Simulation summary

r2SCAN gives Fe3Pd4 in C2/m a bulk modulus of 175 GPa.
r2SCAN gives BaHg2Sn2 in P4/nmm a formation energy of -0.45 eV per atom.